{"formula": "Ag2WO4", "sg": "Pnnm", "xc": "r2SCAN meta-GGA", "ΔEf [eV/atom]": -1.41, "observed": "Ag2WO4 (phase not stated): formation enthalpy -965.71 kJ/mol"}
{"formula": "AgPd4Mn", "sg": "No. 47", "xc": "r2SCAN meta-GGA", "ΔEf [eV/atom]": -0.23}
{"formula": "Ca2Au2Ga3", "sg": "C2/m", "xc": "r2SCAN meta-GGA", "ΔEf [eV/atom]": -0.60}
{"formula": "L11 PdAg", "sg": "R-3m", "xc": "r2SCAN meta-GGA", "ΔEf [eV/atom]": -0.08}
{"formula": "Cr4Bi3GdO12", "sg": "No. 6", "xc": "r2SCAN+U", "ΔEf [eV/atom]": -2.18}
{"formula": "Ho4B6O15", "sg": "No. 15", "xc": "r2SCAN meta-GGA", "ΔEf [eV/atom]": -3.22}
{"formula": "AlPd8P2", "sg": "No. 12", "xc": "r2SCAN meta-GGA", "ΔEf [eV/atom]": -0.57}
{"formula": "TiCoCuGa", "sg": "F-43m", "xc": "r2SCAN meta-GGA", "ΔEf [eV/atom]": -0.34}
{"formula": "Zn3IrSr3", "sg": "No. 12", "xc": "r2SCAN meta-GGA", "ΔEf [eV/atom]": -0.29}
{"formula": "RuLiO4", "sg": "No. 63", "xc": "r2SCAN meta-GGA", "ΔEf [eV/atom]": -1.17}
{"formula": "SrZnSnF6", "sg": "P312", "xc": "r2SCAN meta-GGA", "ΔEf [eV/atom]": -2.94}
{"formula": "Ga3ZnY", "sg": "No. 107", "xc": "r2SCAN meta-GGA", "ΔEf [eV/atom]": -0.46}